Simulation summary

gaseous SF5, name: sulfur pentafluoride by binary-encounter-Bethe (BEB) theory on Hartree-Fock orbitals with an ωB97M-V threshold (remark: not checked against measurements) → electron-impact total ionization cross section (TICS) at 12 eV 0.0141 Å², electron-impact total ionization cross section (TICS) at 15 eV 0.102 Å², electron-impact total ionization cross section (TICS) at 20 eV 0.361 Å², electron-impact total ionization cross section (TICS) at 30 eV 2.22 Å², electron-impact total ionization cross section (TICS) at 50 eV 4.80 Å², electron-impact total ionization cross section (TICS) at 70 eV 6.07 Å²
clean Pt(111), one impact of a neutral 4 eV Xe atom, incident axis tilted 45° from the surface normal, two top-layer Pt atoms 0.97 and 1.34 Å off axis, slab T = 0 K, depth from the top host atom (+ below, − above) by r2SCAN molecular dynamics (remark: one trajectory, not a mean) → substrate kinetic energy Ek at 1.3 fs 0.00 eV, substrate kinetic energy Ek at 27.2 fs 0.00 eV, substrate kinetic energy Ek at 53.6 fs 0.00 eV, substrate kinetic energy Ek at 80.1 fs 0.00 eV, substrate kinetic energy Ek at 107.2 fs 0.02 eV, substrate kinetic energy Ek at 136.8 fs 0.18 eV
pristine C54 TiSi2(001), surface Si atom (bonded to 2 Si and 3 Ti, and to O of the adsorbate; 0.1 Å above the adsorbate-free surface's top heavy atom) beside adsorbed atomic O, adsorbed at an areal density of 0.64/nm² by RPBE ΔSCF on r2SCAN+rVV10 geometries (remark: its lab check passed, but had no case like this; the thin slab distorts; the surface is metastable, as it has a lower form) → silicon 2p3/2 electron binding energy below the Fermi level after calibration against a single experimental peak 99.81 eV, Si 2p3/2 relative binding energy (substrate line set to zero) 0.73 eV
GaCl3 adsorption on Si(100)-2×1 with a single H on each atom of every dimer, molecular adsorption, coverage 0.85 nm⁻² by ωB97M-V//r2SCAN+rVV10 (remark: not checked against measurements; counts from the monomer, though the vapour can be largely dimers; at best metastable, as a reacted form is lower in r2SCAN+rVV10) → E_ads (negative for stable adsorption) -0.70 eV
AuCu3-type YTl3 (Pm-3m) by r2SCAN + Boltzmann transport with electron-phonon scattering (remark: this method missed its lab check on Hall coefficients for a constant mean free path) → ordinary Hall coefficient R0 in the weak-field limit at 295 K (negative for electron-like carriers) -2.57 ×10⁻¹⁰ m³/C, phonon-limited μH(295 K) 15 cm²/Vs
am-Al2O3 with a surface OH concentration of 7.2 per nm², C atom (bonded to 3 H and C) of intact adsorbed EtOH, adsorbed at an areal density of 0.90/nm² by r2SCAN ΔSCF on r2SCAN+rVV10 geometries (remark: one small patch, and a learned potential made the glass; the surface is metastable, as it has a lower form) → C 1s BE (vs. E_vac of the adsorbate-free surface, one-point calibration to experiment) 290.67 eV
clean Cu(111), reaction Ru(EtCp)2 → C14H17Ru* + H* (by C-H scission; Ru(EtCp)2 = bis(ethylcyclopentadienyl)ruthenium) at a full inhibitor layer of iodoethane (bound by EtI → C2H5* + I*; 2.7 per nm²), less one molecule per cell,, cell footprint 1.48 nm², gas pressure set to 10 Pa by transition-state theory on rev-vdW-DF2//r2SCAN+rVV10 (remark: not checked against measurements; an unconfirmed saddle; assumes that the H is carried off; with estimated vibrations) → log10(r_net / s⁻¹) per site at 150 °C, competing reactions neglected -1.3, log10(r_net / s⁻¹) per site at 250 °C, competing reactions neglected -1.2, log10(r_net / s⁻¹) per site at 350 °C, competing reactions neglected -1.0
beta-Si3N4 (P63/m), C on Si's site next to P on Si's site, charge -3, C1 symmetry, local vibrational mode: the 5th highest of 5 found about its light atoms, in a phonon gap by DFT (r2SCAN) (remark: the defect has a further local mode, which wasn't calculated; further local modes may be missing; may lie within the host's longitudinal optical band) → KE(defect P)/KE(mode) 0.02
amorphous InGaZnO4, Ga atom (neighbours O at 1.83, 1.85 and 1.89 Å; nearest metal Ga at 3.10 Å; 2.04 Å from the defect) with the most spin in its sphere at an O vacancy (charge +1; the missing O was bonded to 1 In and 3 Ga; nearest metals Ga at 2.0 Å, Ga at 2.3 Å, Ga at 2.4 Å, In at 2.5 Å and Ga at 3.7 Å) by HSE06 on r2SCAN geometries (remark: not checked against measurements; a learned potential made the glass; it may ionize in a larger cell; this method's Ga and In couplings were 30 to 70% too small in two measured radicals; the isotropic part lacks core polarization; this form is never the stable one in HSE06) → ⁶⁹Ga isotropic HFC constant 2429 MHz, principal hyperfine parameter Aii(⁶⁹Ga), smallest by absolute value 2361 MHz, intermediate-magnitude principal value of the ⁶⁹Ga hyperfine tensor 2362 MHz, largest-magnitude principal value of the ⁶⁹Ga hyperfine tensor 2563 MHz
subsurface interstitial C under the stepped Mo(321) surface, 1.8 C atoms/nm², most stable site up to 2.15 Å deep by r2SCAN+rVV10 on rescaled rev-vdW-DF2 geometries (remark: the same calculation in rev-vdW-DF2 missed its lab check on pure metals) → reaction energy for CH4(g) → C(absorbed) + 2 H2(g) (negative if exothermic) 1.97 eV, E_rel with respect to C_ads 0.84 eV
vacuum-separated ZrO2 (001) slab containing 6 cation planes and constructed from the tetragonal structure (space group P42/nmc), indices based on a 3.6 × 3.6 × 5.2 Å unit cell, F substituted for 1 O per 26 Å² on each face, 2 F per O removed by one-shot HSE06 on r2SCAN+rVV10 orbitals and geometries (remark: not checked against measurements; the film left that phase as it relaxed, and what it became depends on the search) → surface excess energy per unit area, averaged over the top and bottom surfaces and referenced to the crystal and free HF and H2O at 0 K -0.245 J/m2, energy above the monoclinic bulk (space group P21/c), with HF and H2O referenced to the free molecules at 0 K 30.6 meV per cation, E_sub per substitution of 2 F for one O on the pristine slab, using HF and producing H2O (negative when energetically favoured) -2.443 eV
bare Ru(0001), Si atom (in ClSi; bonded to Cl, and to 3 Ru of the surface) of reacted SiCl2 (split into ClSi (on Ru) and Cl (on Ru)), coverage 0.99 per nm² by r2SCAN ΔSCF on r2SCAN+rVV10 geometries (remark: not checked against measurements; other products may be lower) → Si 2p3/2 chemical shift from silicon bonded to 2 Cl in the free SiCl2 molecule, vacuum-referenced by adding the adsorbate-free surface's work function -4.83 eV, initial-state Si 2p3/2 binding energy shift (vs. Si bound to 2 Cl in gaseous SiCl2, work function of the adsorbate-free surface added) -0.87 eV, core-hole screening part of ΔEB(Si 2p3/2) relative to Si coordinated by 2 Cl in SiCl2(g), with the adsorbate-free work function Φ added -3.96 eV
bare RuAl(110), surface Ru atom (bonded to 6 Al and 4 Ru, and to 2 C of the adsorbate; 0.2 Å above the adsorbate-free surface's top heavy atom; one of 2 alike) beside intact adsorbed (benzene)(1,3-cyclohexadiene)ruthenium, coverage 1.00 per nm² by r2SCAN ΔSCF on r2SCAN+rVV10 geometries (remark: its lab check passed, but had no case like this; partly dissociated, with a bond stretched by over 18%; its calibration, in a metal, may not carry over; at best metastable, as a reacted form is lower) → ruthenium 3d5/2 electron binding energy below the Fermi level after calibration against a single experimental peak 279.16 eV
MoSi2 (I4/mmm, tetragonal), Ag interstitial migration by DFT (r2SCAN) → Bader charge on Ag in the most stable configuration -1.86 e, local magnetic moment on Ag in the most stable configuration 0.0 Bohr magnetons, relaxation volume Ω_rel of the lowest-energy state 26.8 Å3, minimum Ag-Si distance in the ground state 2.21 Å, minimum Ag-Mo distance in the ground state 2.65 Å
Zr at a Ni site of the [1-10] Σ9 (221) symmetric tilt grain boundary in NiAl with the CsCl structure, areal solute density 1/0.74 nm⁻² by RPBE (remark: not checked against measurements; a lower, rearranged form isn't counted; the cut leaves faces that lie above the crystal's plain ones) → Rice-Wang change in cleavage work per impurity atom (negative when embrittling), impurity left in place on cleavage -0.82 eV
HfZrO4 (Pc, monoclinic), H(i)–V(O) pair, orthorhombic (polar), (001) planes occupied alternately by Hf and Zr, defect charge -3, O site with CN = 3, C1 local symmetry by HSE06 at r2SCAN's lattice → d_min(H–Zr) at the defect (96-atom host supercell, 1 k-point) 1.976 Å
wurtzite GaN (P63mc, hexagonal), Sb(N) center, total spin moment of 1 μB in the +3 charge state and 2 μB in the +2 charge state by hybrid DFT (HSE06) (remark: the spin is unsure; a lower electronic state was found; such energies were too low in their lab check) → photon energy of vertical emission on electron capture at charge +3, if radiative 1.05 eV, vertical photoionisation energy for hole release from charge state +3 2.16 eV
solid Sn(OCH2tBu)2, molecules joined by long bonds, space group P1, 2 formula units per primitive cell by r2SCAN+rVV10//rev-vdW-DF2 (remark: the same calculation in rev-vdW-DF2 missed its lab check on differences between like compounds; the molecule's bonding changes as it leaves the crystal) → electronic sublimation energy (no vibrational corrections) 184.7 kJ mol⁻¹, heat of sublimation at 298 K 180.7 kJ mol⁻¹
tetragonal-phase Hf0.5Zr0.5O2 with space group P42/nmc, in-plane cell vectors of the polar phase's (001) plane scaled by 0% biaxial strain, own orientation of lowest energy, one special quasi-random Hf16Zr16O64 cell by DFT (r2SCAN) (remark: the same calculation in r2SCAN+rVV10 missed its lab check) → relative energy with respect to the ferroelectric Pca2_1 film 60.0 meV per formula unit
amorphous Ga2O3, O atom (of those within 4 Å) whose 1s level changes most at an O vacancy (charge +2) by DFT (r2SCAN) (remark: such values missed their lab check; a learned potential made the glass; some sites aren't minima in HSE06; some sites include a lasting rearrangement of the glass) → average absolute ¹⁷O quadrupole coupling constant C_Q for 16 sites 5.64 MHz, smallest absolute ¹⁷O quadrupole coupling constant C_Q among 16 sites 3.55 MHz, maximum magnitude of the ¹⁷O quadrupolar coupling constant C_Q over 16 sites 7.66 MHz, 1σ variation over 16 sites in the unsigned ¹⁷O NMR quadrupolar coupling C_Q 1.18 MHz
Cl-terminated Ge(100)-(2×1) (one Cl per dimer atom), etch step (*Ge)2(*GeCl)GeCl + HF(g) → (*Ge)2GeClF + *GeHCl (HF breaking the Ge-Ge dimer bond), simulation cell of 1.28 nm² by r2SCAN+rVV10 → vibrational zero-point correction to ΔE‡ with respect to the pre-reaction adsorption complex -0.07 eV, ZPE correction to the transition-state energy relative to the separated reactants -0.01 eV, vibrational zero-point correction to ΔE_ads of the unreacted molecule 0.06 eV, ΔE_ZPE for forming the product from the separated reactants 0.02 eV
2H-WS2 (P63/mmc), Ru on W's site by hybrid DFT (HSE06) → highest thermodynamically stable charge state 1 e
P21/c Hf0.5Zr0.5O2 with 3.12% of the cations replaced by Be, charge-balanced by O vacancies at 1.56% site concentration, in-plane cell vectors of the polar phase's (001) plane scaled by +2% biaxial strain, own orientation of lowest energy, one special quasi-random Zr16Hf15BeO63 cell by DFT (LDA) (remark: not checked against measurements) → mean static dielectric constant at fixed strain 18.0, static permittivity normal to the film at fixed strain, with its long axis in the film's plane and its twofold axis in the film's plane 20.2, ε∞ (mean) 5.04, lowest principal clamped static permittivity ε^S 15.2, intermediate principal value of the clamped static dielectric tensor 18.5, largest principal low-frequency dielectric constant, clamped (fixed strain) 20.2
Ca/Mo co-substituted Pca2₁ HfO2 (Ca on 6.25% of cation sites, Mo on 6.25% of cation sites), zero stress, one Hf28Ca2Mo2O64 special quasirandom structure (SQS) by r2SCAN+rVV10 → mass density 9.812 g/cc, effective polar optical phonon frequency 295 cm^-1